a-In–Ga–Zn–O with cation ratio In:Ga:Zn = 3:1:1, O atom (bonded to 4 In; 3.99 Å from the defect) at interstitial H (charge +1; as a hydroxyl; nearest metals In at 2.5 Å, In at 2.8 Å, In at 2.9 Å, In at 3.1 Å and In at 3.1 Å)
functional: LAK on r²SCAN geometries
remark: such values missed their lab check; a learned potential made the glass
oxygen-17 quadrupolar coupling C_Q: 2.13 MHz

magnesium- and germanium-codoped wurtzite GaN, with 12.5% and 12.5% of cation sites occupied, respectively, 0 GPa, Ga₃₆Mg₆Ge₆N₄₈ quasirandom supercell, single configuration, one polar domain
functional: DFT-LDA
remark: the same calculation in r2SCAN+rVV10 missed its lab check
piezoelectric coefficient d33: 3.4 pm/V
piezoelectric coefficient d31: -1.7 pm/V
piezoelectric coefficient d15: -3.7 pm/V
piezoelectric strain coefficient d33,f of a laterally clamped film, along c: 2.49 pm/V

CH₃C(O)O* dissociation to CH₂C(O)O* + H* at the (111) surface of iridium
functional: optB88-vdW//rev-vdW-DF2
remark: the same calculation in rev-vdW-DF2 missed its lab check
forward activation barrier from the adsorbed reactant: 1.42 eV

gaseous Ir(dmae), name: (2-dimethylaminoethoxo)iridium
functional: binary-encounter-Bethe (BEB) theory on Hartree-Fock orbitals with an ωB97M-V threshold
remark: not checked against measurements; Hartree-Fock's electronic state may differ from DFT's
total electron ionization (EI) cross-section maximum: 22.2 Å²
electron energy at which the ionization cross section peaks: 74 eV

Co(0001) (clean), band of the rock of CH3 bonded to C (mixed with the C-C stretch of CH3 bonded to C; one mode per cell) at the reacting site after the step EtSH → SEt* + H* (EtSH dissociates at a bond to H), cell covering 0.8 square nanometres
functional: rev-vdW-DF2
remark: not checked against measurements; the product may have lower forms
IR intensity per cell with the field normal to the surface: 4.9 km/mol

pristine α-Al₂O₃(0001), F atom (bonded to Mo; F-Mo 1.85 Å) of intact adsorbed MoF6, coverage = 0.73/nm2
functional: PBEsol ΔSCF on r²SCAN+rVV10 geometries
remark: its lab check passed, but had no case like this; partly dissociated, with a bond stretched by over 18%; at best metastable, as a reacted form is lower; a bond of the surface opens; less sure, as electrons probably drifted into a level that the hole pulls down; a charge-transfer final state, so the main line may lie higher
E_B(F 1s) (adsorbate-free surface E_vac = 0, calibrated to one experimental line): 689.79 eV

Lu-substituted Ga₀.₇₅Sc₀.₂₅N in the zinc blende structure, with a Lu cation site fraction of 12.5%, 0 GPa, Ga₃₀Sc₁₂Lu₆N₄₈ quasirandom supercell, single configuration
functional: HSE06 on r²SCAN+rVV10 geometries
remark: this method missed its lab check
computed band-gap energy (counting any defect levels): 3.5 eV

the gas-phase reaction Mo(thd)3 → Mo(thd)2 + thd, thd: 2,2,6,6-tetramethyl-3,5-heptanedionato
functional: a collision-limit estimate on r²SCAN-D4//PBE0-D3(BJ)
remark: not checked against measurements
log10 of the upper-bound first-order rate constant (s⁻¹) in the high-pressure limit at 200 °C: -25.3
log10 of the upper-bound first-order rate constant (s⁻¹) in the high-pressure limit at 300 °C: -17.1
log10 of the upper-bound first-order rate constant (s⁻¹) in the high-pressure limit at 400 °C: -11.3

hydroxylated monoclinic HfO2(-111), with 2.3 terminal OH and 2.3 bridging OH per nm², band of the skeletal bend at Si bonded to two C, N and O (the lower in wavenumber of 2 such; 2 modes per cell) at the reacting site after the step O-H* + SiMe2(NMe2)2 → O-SiMe2(NMe2)* + HNMe2, 1.3 nm² cell
functional: r²SCAN+rVV10
remark: the product may have lower forms; less sure, as it couples to atoms that were held
contrib. of named motion to band: 38 %

O-covered TiN(111) (1 ML O in the sites the next N layer would occupy), 1/3 of the O carrying H, inhibitor layer of bis(dimethylamino)dimethylsilane (bound by SiMe2(NMe2)2 + H* → SiC4H12N* + C2H7N), 1.62 nm² surface unit cell, packing density 0.6 molecules/nm²
functional: r²SCAN+rVV10
remark: sensitive to the site; some protons have moved; this layer may not form
average silicon–oxygen distance for the bonds that attach the adsorbate to the surface: 1.65 Å
mean Bader charge summed over the atoms of a molecule's largest adsorbed fragment: 1.70 e
Δμ_z of the cell relative to the uninhibited surface, with z along the outward normal and positive meaning positive end outward: 0.32 e Å

cristobalite-like germanium diselenide [No. 122], W dopant on a Ge site (W(Ge))
functional: r²SCAN+rVV10 with HSE06 band edges
remark: spin-orbit coupling matters here, and is left out; less sure for a partly filled d or f shell
(+/0) thermodynamic transition level above the valence band edge: 1.00 eV
(+/0) thermodynamic transition level below the conduction band edge: 1.38 eV
(0/2-) thermodynamic transition level above the valence band edge: 1.74 eV
(0/2-) thermodynamic transition level below the conduction band edge: 0.64 eV

zinc-blende GeSi [F-43m], N on Ge's site
functional: DD-RSH-CAM
remark: this method missed its lab check
minimum stable charge state: -1 e